First-principles data

ωB97X-D3(BJ) predicts that gaseous GaMe2(iPr-amd) (name: (N,N'-diisopropylacetamidinato)dimethylgallium) has a Hirshfeld charge of the gallium atom of 0.45 e, a Hirshfeld partial charge on each Me ligand of -0.19 e and a Hirshfeld charge of the N,N'-diisopropylacetamidinate ligand of -0.07 e.